DFT results

| Compound | System | Method | Intrinsic atomic orbital partial charge on cerium [e] | avg. IAO charge on a bound H3SiO4 ligand [e] | Mean IAO partial charge on the H₂O ligands [e] | Most positive H atomic charge (IAO) [e] | Atomic spin population of cerium |
|---|---|---|---|---|---|---|---|
| aqueous [Ce(H3SiO4)2(H2O)6]⁺ | square antiprismatic, doublet, ligand bound by 2 O, protonated at O ×6; ligand, in any protonation state: silicate | ωB97M-V/SMD//B3LYP-D4 with no outer waters | 1.41 | -0.55 | 0.12 | 0.426 | 1.01 |